DFT results

[HSE06] interstitial H near the interface of SiO2 on Si0.75Ge0.25(110) strained to Si, d = 0.2 Å from interface 1 into Si0.75Ge0.25, q = +1: 1 Si neighbours, q = -1: 1 Si neighbours (remark: one site in one model; its rebonding leaves an atom further out short of a bond; its depth differs with its charge; this method missed its lab check): trap energy E_T − E_V for the +1/-1 transition, with respect to the Si0.75Ge0.25 valence band = 0.67 eV, trap level (+1/-1) below E_C of Si0.75Ge0.25 = 0.23 eV, thermodynamic transition level ε(+1/-1) relative to the valence band maximum of amorphous SiO2 = 4.48 eV, E_c − E(+1/-1), amorphous SiO2 = 2.99 eV
[HISS] Co on Si's site near the interface of pseudomorphic Si0.75Ge0.25 on Si(001), 2.1 Å into the Si0.75Ge0.25 from interface 1, at a site bonded to 4 Si (remark: one site in one model; one charge is only metastable; not converged with the cell's size): trap energy E_T − E_V for the +1/0 transition, with respect to the Si0.75Ge0.25 valence band = -0.31 eV
[HISS] Pt_Si near the interface of HfO2/SiO2 on Si0.75Ge0.25(001) strained to the lattice constant of Si, Si0.75Ge0.25 side, 3.1 Å from interface 1, i.e. the upper (001) face of Si0.75Ge0.25 meeting SiO2 (remark: one site in one model; one charge is only metastable): trap energy E_T − E_V for the -1/-2 transition, with respect to the Si0.75Ge0.25 valence band = 1.18 eV